First-principles data

orthorhombic ScTiFe2Re2 (Imm2) was studied in SOGGA (remark: doubtful: the cell and its end members may not have kept one structure), where its ΔE_mix vs. F-43m ScTiFe4 and F-43m ScTiRe4 equals 28.89 meV/atom.